Simulation summary

BaSr5Sn2Te8 (space group Amm2); r2SCAN; hole mass (harmonic mean over directions): 0.559 m_e; energy of mixing from Ba3SnTe4 and Sr3SnTe4 in the Pmm2 structure: 7.184 meV/atom